DFT results

Within r²SCAN+rVV10 with HSE06 band edges, P42/mnm TiO2(100) on P21212 As2SO6(001) is found to have a valence offset (film less substrate) of 0.282 eV and a conduction offset (film less substrate) of -2.06 eV.
Within r²SCAN+rVV10, Pm-3m KTaO3(110) on P21/c LaTaO4(001), fit 2 is found to have a work of separation of 1.17 J/m², a shortest distance across of 2.21 Å and an interface dipole of -1.71 eV.
Within r²SCAN+rVV10, Rh(001) bonded to LiF(110) (remark: this method failed a lab check: a work of adhesion's change between two substrates) is found to have a work of separation of 0.720 J/m², a work of adhesion (at most twice the metal's surface energy) of 0.719 J/m² and a contact angle of 140 degrees.
the CaSe(100) [Fm-3m]/ScAlN2(110) [Pmc21] [wurtzite (10-10)] heterojunction was studied in r²SCAN+rVV10 with HSE06 band edges, where its valence offset (film less substrate) equals 0.852 eV and its conduction offset (film less substrate) equals -0.511 eV.
Within r²SCAN+rVV10 with HSE06 band edges, Pt2B(0001) [P63/mmc]/ZnSiN2(120) [Pna21] (remark: this method failed a lab check: a barrier's change between two metals on one substrate) is found to have an electron barrier of 2.75 eV and a hole barrier of 2.13 eV.
Within r²SCAN+rVV10, the Al2O3(0001) [R-3c]/CaO(100) [Fm-3m] interface is found to have a work of separation of 1.85 J/m², a shortest distance across of 1.78 Å and an interface dipole of 0.121 eV.
Within r²SCAN+rVV10 with HSE06 band edges, Fm-3m Al(100) on Fm-3m SrS(100) (remark: this method failed a lab check: a barrier's change between two metals on one substrate) is found to have an electron barrier of 1.14 eV and a hole barrier of 2.28 eV.
MoN on Ge(001) was studied in r²SCAN with HSE06 band edges (remark: this method failed a lab check: a barrier's change between two nitrides or other such compounds on Si or Ge), where its electron barrier equals 0.712 eV and its hole barrier equals -0.0597 eV.